Within r²SCAN on r²SCAN+rVV10 geometries, a surface Ni atom (bonded to H and 4 Si, and to Si of the adsorbate; 0.3 Å above the adsorbate-free surface's top heavy atom) beside intact adsorbed SiH(NMe2)3 on bare NiSi (010) substrate (Pnma axes, b < a, c) (coverage 0.89 per nm²) (remark: the thin slab distorts; the surface is metastable, as it has a lower form; at best metastable, as a reacted form is lower) is found to have a ground-state QTAIM charge of Ni of -0.52 e and a final-state Bader charge of Ni, including the core-hole charge of -0.14 e.
The band of the symmetric N-C stretch of CH3 bonded to N (mixed with the rock of CH3 bonded to N; one mode per cell) at the reacting site before the step NMe2* + H* → HNMe2 (earlier: HNMe2 dissociates at a bond to H) on clean (0001) surface of ruthenium (1.0 nm² cell) was studied in r²SCAN+rVV10 (remark: such values missed their lab check in r2SCAN+rVV10), where its harmonic frequency equals 926 cm⁻¹ and its harmonic wavenumber after deuteration (H → D) equals 806 cm⁻¹.
Within RPBE on rescaled rev-vdW-DF2 geometries, one O atom filling a single Si vacancy 1.9 Å beneath the Co/Si-terminated (110) facet of CoSi$_{2}$ (O relaxes off the site) (remark: the same calculation in rev-vdW-DF2 missed its lab check on pure metals; metastable, as the impurity lies lower away from the site) is found to have an O-for-Si substitutional energy with μ(O) = E(H$_{2}$O, gas) − E(H$_{2}$, gas) and μ(Si) = E(solid Si) per atom of 2.56 eV and a ΔE$_{seg}$ (this site minus the equivalent site at 3.8 Å depth) of -0.51 eV.
Within r²SCAN+rVV10, the reaction N-H* + Si2H6 → N-SiH3* + SiH4 on amorphous Si3N4 with 4.3 NH2 and 4.3 NH per nm² (1.16 nm² cell) (remark: not checked against measurements; its edge-sharing tetrahedra may be unusually reactive; one patch of a glass that a learned potential made; the slab has a lower form) is found to have an energy of the adsorbed products relative to the separated reactants of -0.95 eV, a reaction energy from the separated reactants to the separated products of -0.71 eV and a reaction energy for desorption of the gaseous product of 0.24 eV.
Within rev-vdW-DF2, the reaction Al(CH3CH(CH2)CH3)2(CH2CHCH2)* → Al(CH3CH(CH2)CH3)(CH2CHCH2)* + CH3CH(CH2)CH3* on Al/Ni-terminated NiAl(110) (remark: the barrier may be far too high, as the path may not begin at the reactant's lowest pose) is found to have a d(Al–C) at the transition state for the bond being cleaved of 2.88 Å, an absolute value of the transition-state imaginary frequency, frozen slab of 85 cm⁻¹, a transition-state net Bader charge of the adsorbate of -0.06 e and a zero-point energy correction to the forward activation energy of -0.04 eV.
Within rev-vdW-DF2, CHCHCCHCH adsorbed on Mo(110) is found to have a Bader charge on the adsorbate (net) of -1.92 e, an adsorbate-induced work function change, one adsorbate per 1.12 nm² of -0.31 eV and a wavenumber of the stiffest harmonic adsorbate mode of 2973 cm⁻¹.
An Ir-for-Si substitution (Ir$_\text{Si}$) in α-quartz SiO$_{2}$ (net spin 1 μB at charge -2 and 2 μB at charge -3, in a metastable form at charge -2) was studied in HISS (remark: a lower electronic state was found; the spin is unsure; an unsure charge correction; such values missed their lab check), where its vertical photoionisation energy for electron release from charge state -3 equals 3.13 eV and its vertical photoluminescence energy for hole capture at charge -3 equals 5.85 eV.
the aqueous-phase complex formation equilibrium [Bi(H$_{2}$O)$_{8}$]³⁺ + C$_{6}$H$_{4}$N$_{3}$⁻ ⇄ [Bi(C$_{6}$H$_{5}$N$_{3}$)(OH)(H$_{2}$O)$_{6}$]²⁺ + H$_{2}$O (ligand, in any protonation state: benzotriazole) was studied in ωB97M-V/SMD//B3LYP-D4 with no outer waters (remark: this method missed its lab check; the method's mean absolute error on like measurements is 8.1 log units), where its base-10 logarithm of the binding constant K at 25 °C equals 8.9 and its standard-state reaction Gibbs free energy (25 °C) equals -51.1 kJ/mol.
Within optB88-vdW//rev-vdW-DF2, an adlayer of Cp on Si-terminated tetragonal MoSi2(112) (1.65 nm² cell) (remark: not checked against measurements) is found to have an average formation energy per adsorbate at a coverage of 4.2 nm⁻², relative to gas-phase CH$_{4}$ and H$_{2}$ of 5.20 eV and an average formation energy per adsorbate at a coverage of 4.8 nm⁻², relative to gas-phase CH$_{4}$ and H$_{2}$ of 5.36 eV.
Within harmonic transition-state theory on r²SCAN+rVV10//rev-vdW-DF2, the formation of surface-bound Nb(N(CH$_{3}$)$_{2}$)4 and N(CH$_{3}$)$_{2}$ fragments from adsorbed Nb(N(CH$_{3}$)$_{2}$)5 on the (10$\bar{1}$2) face of NbSi$_{2}$ terminated by Si atoms (remark: the same calculation in rev-vdW-DF2 missed its lab check on barriers; an earlier saddle may be higher) is found to have a log10 k$_{f}$(200 °C) in s⁻¹ of 8.2, a log10 k$_{f}$(300 °C) in s⁻¹ of 8.5, a log10 k$_{f}$(400 °C) in s⁻¹ of 8.8, a log10 of the reverse reaction rate per site in s⁻¹ at unit coverages and 300 °C of -10.9 and a log10 of the reactive sticking probability at 300 °C of -1.6.
Within transition-state theory on optB88-vdW//r²SCAN+rVV10, tetrakis(dimethylamido)hafnium adsorbed on a full inhibitor layer of chlorotrimethylsilane (bound by SiMe3Cl → SiC3H9* + Cl*; 2.0 per nm²) on bare W(110) (1.48 nm² cell, gas at 10 Pa) (remark: not checked against measurements; the inhibitors move aside, over an unknown barrier; with estimated vibrations) is found to have a base-10 logarithm of the equilibrium fractional coverage of the intact adsorbate at 250 °C, without reactions of -5.2.
Pca2₁ Hf$_{0.5}$Zr$_{0.5}$O$_{2}$ with 12.5% La on cation sites, compensated by vacancies on 3.12% of O sites ((001) film at +2% biaxial strain, one quasi-random Hf14Zr14La4O62 cell, single domain, axis 1 the long one and 3 along the polarization as counted from fluorite) was studied in DFT-r2SCAN (remark: not checked against measurements; the polar phase is strongly distorted), where its C$_{11}$ equals 204 GPa, its C$_{22}$ equals 314 GPa, its C$_{33}$ equals 331 GPa, its C$_{23}$ equals 109 GPa, its C$_{13}$ equals 75 GPa and its C$_{12}$ equals 64 GPa.
the aqueous oxidation of the Si-C bond of Si(OH)3-CH2SiH3 (a cluster model of SiC or SiCO) by H2SO5 (3 further explicit waters, etchant at 1 mol/L, its parts already together, multistep oxidation) was studied in LC-ωPBE-D3(BJ)/SMD//B3LYP-D4 (remark: this method missed its lab check; the change with temperature is unreliable), where its common logarithm of the transition-state theory (TST) rate per bond per second with 1 molar pre-associated etchant at 80 °C equals -13.5 and its common logarithm of the transition-state theory (TST) rate per bond per second with 1 molar pre-associated etchant at 130 °C equals -11.5.
monoclinic P21/c Hf$_{0.5}$Zr$_{0.5}$O$_{2}$ doped with 6.25% Ge on the cation sites (clamped to the polar phase's (111) plane at +2% biaxial strain, in its own lowest orientation, one quasi-random Hf15Zr15Ge2O64 cell) was studied in r²SCAN+rVV10, where its effective coordination number of O equals 3.3 and its mean bond distance of O to its bonded neighbours equals 2.111 Å.
Within B2GP-PLYP-D3(BJ)//ωB97X-D3(BJ), the loss of CO from MoH(CO)$_{2}$ to give MoH(CO) in the gas phase (remark: not checked against measurements) is found to have a bond cleavage energy at 0 K of 2.07 eV.
Within HSE06 on r²SCAN geometries, an O atom (bonded to 3 Ga at 1.78 to 1.96 Å) in amorphous InGaZnO$_{4}$ quenched at 270 K/ps (defect-free, quenched sample 7) (remark: such values missed their lab check; a learned potential made the glass) is found to have a ¹⁷O C_Q of 4.92 MHz.
the first intermediate in the aqueous cleavage of the Ge-Ge bond of Ge(OH)3-GeH3 (a cluster model of germanium) by F⁻ (3 further explicit waters, etchant at 1 mol/L, associative path; at this point: adduct) was studied in B3LYP-D4/C-PCM, where its length of the Ge–Ge bond to the leaving group equals 2.437 Å, its d(Ge–F) of the new bond equals 1.982 Å and its entering group–reaction centre–leaving group bond angle equals 88 °.
Within HISS, O-deficient site (V_O) with added N close to the a-SiO$_{2}$/a-InGaZnO$_{4}$ interface (1.2 Å into the amorphous InGaZnO4 from interface 2) (remark: one site in one model; not checked against measurements) is found to have an energy released on binding a free N atom, with the defect in charge state 0 both before and after of 3.63 eV and a binding energy of N relative to a free N atom (positive if bound), Fermi level at the CBM of amorphous InGaZnO$_{4}$ of 5.30 eV.
Within TASK, Si dangling bond back-bonded to two N and one O near the Si$_{2}$N$_{2}$O/Si(001) interface (3.4 Å into the amorphous Si2N2O from interface 2) (remark: one site in one model; the same calculation in HSE06 missed its lab check) is found to have an effective correlation energy U for defect charge q = 0 of -0.20 eV.
gaseous TeH(OEt)⁺ (doublet, cation of: ethoxohydridotellurium) was studied in ωB97X-D3(BJ), where its distance from central Te to ligand H equals 1.665 Å, its d(Te–O) equals 1.867 Å and its hydrogen–tellurium–oxygen angle equals 97 °.
CCCC(CF)O(ads) → CCCC(C)O(ads) + F(ads) on Al-terminated θ-phase CuAl$_{2}$(001) was studied in r²SCAN+rVV10//rev-vdW-DF2 (remark: the same calculation in rev-vdW-DF2 missed its lab check; the surface itself rearranges), where its activation energy from the adsorbed reactant equals 0.08 eV.
Within ωB97M-V without VV10//ωB97X-D3(BJ), gaseous YCl2(SMe) (name: dichloro(methanethiolato)yttrium) is found to have an electric dipole moment of 1.82 D.
an isolated pair of neutral Ar and In atoms (lowest electronic state found, relative to the separate atoms) was studied in scalar-relativistic CCSD(T) (remark: not checked against measurements), where its interaction energy ΔE$_{int}$ at 0.7 Å equals 557.7 eV, its interaction energy ΔE$_{int}$ at 0.8 Å equals 337.5 eV, its interaction energy ΔE$_{int}$ at 0.9 Å equals 214.2 eV, its interaction energy ΔE$_{int}$ at 1 Å equals 142.0 eV, its interaction energy ΔE$_{int}$ at 1.1 Å equals 96.94 eV and its interaction energy ΔE$_{int}$ at 1.2 Å equals 67.18 eV.
Within ωB97M-V//ωB97X-D3(BJ), removal of one neutral fluorine atom from C$_{2}$F$_{5}$COF⁺ in vacuum to leave CF$_{3}$CFCFO⁺ (parent molecule: pentafluoropropionyl fluoride) (remark: not checked against measurements) is found to have an E$_{diss}$ at 0 K of 2.81 eV.
Within DD-r²SCAN, Ge on N's site in wurtzite AlN (P63mc) (net spin 0 μB at charge +5 and 1 μB at charge +4) (remark: one charge is never the lowest (negative U); an unsure charge correction; such values missed their lab check) is found to have a photon energy of vertical emission on electron capture at charge +5, if radiative of 3.17 eV and a vertical optical transition energy for hole ionization at q = +5 of 3.47 eV.
an isolated pair of neutral K and In atoms (lowest electronic state found, relative to the separate atoms) was studied in scalar-relativistic LDA (remark: not checked against measurements), where its interaction energy ΔE$_{int}$ at 0.25 Å equals 9662.9 eV, its interaction energy ΔE$_{int}$ at 0.3 Å equals 6433.8 eV, its interaction energy ΔE$_{int}$ at 0.35 Å equals 4339.2 eV, its interaction energy ΔE$_{int}$ at 0.4 Å equals 3043.5 eV, its interaction energy ΔE$_{int}$ at 0.45 Å equals 2206.7 eV and its interaction energy ΔE$_{int}$ at 0.5 Å equals 1644.7 eV.
a free-standing (0001)-cut membrane of corundum-structured Al$_{2}$O$_{3}$ (R$\bar{3}$c) comprising 8 cationic layers (indexed on a 4.8 × 4.8 × 13.0 Å cell, with 1 × (O replaced by 2 Cl) on each face per 20 Å² cell) was studied in r²SCAN+rVV10 (remark: not checked against measurements), where its average nearest-neighbour bond length in cation plane 1 counted inwards from the surface (mean of upper and lower faces) equals 1.935 Å, its average nearest-neighbour bond length in cation plane 2 counted inwards from the surface (mean of upper and lower faces) equals 1.896 Å, its average nearest-neighbour bond length in cation plane 3 counted inwards from the surface (mean of upper and lower faces) equals 1.897 Å and its average nearest-neighbour bond length in cation plane 4 counted inwards from the surface (mean of upper and lower faces) equals 1.898 Å.
The reaction In(CH3)3(g) + H* → In(CH3)2* + CH4(g) (exchange with a surface group; the molecule's C atom bonds to the surface group's H atom, and the rest of the molecule stays on the surface) at a surface N adatom on H-terminated InN(0001)-(2×2) with N adatoms (1.30 nm² cell) was studied in rev-vdW-DF2//r²SCAN+rVV10 (remark: not checked against measurements), where its reactant adsorption energy (negative if bound) equals -0.47 eV, its reaction energy from separated reactants to separated products equals -0.78 eV, its reaction energy ΔE, separated reactants → adsorbed products (before desorption) equals -0.98 eV and its energy cost of desorbing the gaseous product from the surface equals 0.20 eV.
Within rev-vdW-DF2, an ordered monolayer of the thiol C12H26S (R-SH → RS* + ½ H2, R = dodecyl) on (111) face of bare platinum (5 molecules per nm², 1 per cell) is found to have a number of tail bonds in the gauche conformation of 0 per cell, a mean number of adsorbate–substrate bonds of 2 per molecule and an avg. bond length, adsorbate S to substrate Pt of 2.33 Å.
V⁻ production from gas-phase VI by electron attachment with I atom loss was studied in B2GP-PLYP-D3(BJ)//ωB97X-D3(BJ) (remark: not checked against measurements; includes a large, rough spin-orbit shift), where its thermochemical threshold at 0 K equals 2.58 eV.
Interstitial B (B$_\text{i}$) diffusion in Nb (path: the lowest for long-range travel) was studied in DFT-r2SCAN (remark: an unconfirmed saddle), where its diffusion energy barrier equals 0.88 eV.
Within r²SCAN+rVV10 with PBEsol's Born charges and ε∞, TiO$_{2}$ in the rutile structure with Al on 2 of the Ti sites and 1 O site left vacant in 8 formula units (lowest arrangement found, (110) film at +2% biaxial strain, space group Cm, the ideal rutile cell's axes a ≤ b, single domain at 0 K and fixed strain) (remark: this method missed its lab check; the cell is polar, so this may be a frozen ferroelectric's response; r2SCAN+rVV10 missed a lab check of how strain shifts anatase's soft mode; undoped rutile TiO2 comes out much too soft) is found to have an out-of-plane induced polarization at 1 MV/cm (softer sense) of 4.56 μC cm⁻² and a volumetric energy storage density (ESD) at 1 MV/cm across the film thickness in the softer bias polarity of 2.51 J/cm³.